Simulation summary

Task: estimate the r²SCAN+U result for orthorhombic dicobalt silicate (Co₂SiO₄) [Pnma].
Answer: gravimetric heat capacity at constant volume (298 K) 0.592 J/g·K

Task: estimate the r2SCAN meta-GGA result for KNb(PO4)2 [C2/c].
Answer: gravimetric heat capacity at constant volume (298 K) 0.621 J/g·K

Task: estimate the r2SCAN meta-GGA result for orthorhombic LaZn₃As₃ [Pnma].
Answer: gravimetric heat capacity at constant volume (298 K) 0.299 J/g·K

Q: What does r2SCAN meta-GGA give for monoclinic CsGaTiO₄ [Cm]?
A: The gravimetric heat capacity at constant volume (298 K) is 0.430 J/g·K.

Q: What does r2SCAN meta-GGA give for orthorhombic disodium selenate (Na₂SeO₄) [Fddd]?
A: The gravimetric heat capacity at constant volume (298 K) is 0.713 J/g·K.

Task: estimate the r²SCAN+rVV10 result for Tl2ZrS3 [P21/m].
Answer: gravimetric heat capacity at constant volume (298 K) 0.237 J/g·K

Task: estimate the r²SCAN+rVV10 result for rhombohedral Rb₃KTl₄Cl₈ [R-3m].
Answer: gravimetric heat capacity at constant volume (298 K) 0.281 J/g·K

Task: estimate the r2SCAN meta-GGA result for BaB2Se6 [Cmce].
Answer: gravimetric heat capacity at constant volume (298 K) 0.306 J/g·K

Task: estimate the r2SCAN meta-GGA result for tetragonal magnesium indate (MgIn₂O₄) [P4₁22].
Answer: gravimetric heat capacity at constant volume (298 K) 0.427 J/g·K

Task: estimate the r²SCAN+U result for triclinic V₂Si₂O₇ [P-1].
Answer: gravimetric heat capacity at constant volume (298 K) 0.664 J/g·K

Task: estimate the r2SCAN meta-GGA result for orthorhombic La₄O₄Se₃ [Amm2].
Answer: gravimetric heat capacity at constant volume (298 K) 0.287 J/g·K

Task: estimate the r2SCAN meta-GGA result for tetragonal manganese gallium sulfide (MnGa₂S₄) [P-42m].
Answer: gravimetric heat capacity at constant volume (298 K) 0.483 J/g·K

Task: estimate the r2SCAN meta-GGA result for SnP2O6 [Cc].
Answer: gravimetric heat capacity at constant volume (298 K) 0.527 J/g·K

Q: What does r2SCAN meta-GGA give for monoclinic RbKAgF₆ [Cm]?
A: The gravimetric heat capacity at constant volume (298 K) is 0.576 J/g·K.

Q: What does r2SCAN meta-GGA give for monoclinic La₂MgPdO₆ [P2₁/c]?
A: The gravimetric heat capacity at constant volume (298 K) is 0.392 J/g·K.

Task: estimate the r2SCAN meta-GGA result for monoclinic Ba₂CuGaS₄ [P2₁/m].
Answer: gravimetric heat capacity at constant volume (298 K) 0.348 J/g·K

Task: estimate the r2SCAN meta-GGA result for monoclinic Bi₂ZnSnO₆ [P2₁/c].
Answer: gravimetric heat capacity at constant volume (298 K) 0.300 J/g·K

Task: estimate the r2SCAN meta-GGA result for TlCuPO4 [C2/c].
Answer: gravimetric heat capacity at constant volume (298 K) 0.343 J/g·K

Q: What does r2SCAN meta-GGA give for KNaTiO3 [C2/c]?
A: The gravimetric heat capacity at constant volume (298 K) is 0.756 J/g·K.

Q: What does r²SCAN+rVV10 give for triclinic GeTeSe [P1]?
A: The gravimetric heat capacity at constant volume (298 K) is 0.255 J/g·K.

Q: What does r²SCAN+U give for orthorhombic SrMg₁₄VO₁₆ [Pmmm]?
A: The gravimetric heat capacity at constant volume (298 K) is 0.836 J/g·K.

Q: What does r²SCAN+rVV10 give for monoclinic UO₂(O₂)·4H₂O [C2/c]?
A: The gravimetric heat capacity at constant volume (298 K) is 0.593 J/g·K.

Task: estimate the r²SCAN+rVV10 result for monoclinic LaBi₃S₆ [P2₁/m].
Answer: gravimetric heat capacity at constant volume (298 K) 0.246 J/g·K

Q: What does r2SCAN meta-GGA give for monoclinic CsVP₂S₇ [C2]?
A: The gravimetric heat capacity at constant volume (298 K) is 0.500 J/g·K.